Cl/H-terminated Ge₁Si₂Ge₂ slab strained by −1% with an areal electron density of 15×10¹² cm⁻² by LDA (rigid bands) => gate voltage -0.00279 V, capacitive equivalent thickness 1.63 nm